When Cs$_{2}$AgRhCl$_{6}$ (P$\bar{3}$m1) is calculated with r2SCAN+D3(BJ)+SOC (remark: doubtful), the electron band mass is 1.52 mₑ. When Rb$_{2}$ICl (Amm2) is calculated with GGA-PBEsol, the electron band mass is 0.37 mₑ. When Sc4Ga3N7 (R3m) is calculated with GGA-PBEsol, the electron band mass is 0.39 mₑ. When PdO$_{2}$ (P$\bar{3}$m1) is calculated with rev-vdW-DF2, the electron band mass is 0.73 mₑ.